{"formula": "trigonal CdHgSe2", "sg": "P3m1, #156", "xc": "GGA-PBEsol", "elastic constant C44 [GPa]": 11.90, "Poisson's ratio (Hill average)": 0.375, "longitudinal speed of sound in a polycrystal [km/s]": 3.208, "transverse speed of sound in a polycrystal [km/s]": 1.434, "elastic Debye temperature [K]": 157.4}
{"formula": "rhombohedral AsIn2P", "sg": "R-3m, #166", "xc": "GFN1-xTB (tight binding)", "elastic constant C44 [GPa]": 95.92, "Poisson's ratio (Hill average)": 0.316, "longitudinal speed of sound in a polycrystal [km/s]": 4.591, "transverse speed of sound in a polycrystal [km/s]": 2.381, "elastic Debye temperature [K]": 294.3}